DFT results

Compound	Case	Theory	Remark	Closest approach of the molecule's Mo to any surface Pt atom [Å]	net Bader charge on the adsorbed molecule [e]
clean Pt(111) surface	MoOF4 adsorbed, surface cell area 1.07 nm²	r2SCAN+rVV10	its electronic state is in doubt	3.26	-0.15